First-principles data

Compound  Case  Theory  Remark  ⁷¹Ga quadrupole coupling constant (C_Q) [MHz]
non-crystalline Ga2O3  Ga atom (bonded to 5 O at 1.88 to 2.03 Å), defect-free, quenched sample 1  HSE06 on r2SCAN geometries  such values missed their lab check; a learned potential made the glass  9.7